Co21Al2B6 [Fm-3m] by r²SCAN => modulus of elasticity in tension 242 GPa, universal anisotropic index 0.44